With ωB97M-V//r2SCAN+rVV10, we obtain for SiH3(NiPr2) adsorbed on a bare GaN(10-10) slab (intact molecule, surface coverage 1.01 nm^-2) (remark: not checked against measurements; at best metastable, as a reacted form is lower in r2SCAN+rVV10) an adsorption energy (negative if bound) of -1.50 eV.